First-principles data

Compound	System	Functional	Remark	Base-10 logarithm of the unimolecular rate constant from the adsorbed state in s⁻¹ at 250 °C
clean W(110)	reaction [C4H9N]H* + HfCl4 → [C4H9N]HfCl3* + HCl at a full inhibitor layer of butylamine (bound by BuNH2 → C4H10N* + ½ H2; 6.1 per nm²), less one molecule per cell,, 1.48 nm² cell, gas at 10 Pa	transition-state theory on optB88-vdW//r2SCAN+rVV10	not checked against measurements; from a constrained structure, not a true saddle; the top may be a constrained point on the way into the layer; with estimated vibrations	-11.6
a-HfO2 with a surface OH coverage of 6.7 per nm²	reaction [C4H4N]* + Hf(NMe2)4 → NMe2* + [C4H4N]Hf(NMe2)3 (Hf(NMe2)4 = tetrakis(dimethylamido)hafnium) at a full inhibitor layer of pyrrole (bound by pyrrole + OH* → C4H4N* + H2O; 3.3 per nm²), less one molecule per cell,, 1.19 nm² cell, gas at 10 Pa	transition-state theory on optB88-vdW//r2SCAN+rVV10	not checked against measurements; from a constrained structure, not a true saddle; one patch of a glass that a learned potential made; the products lie above the transition state; with estimated vibrations	1.7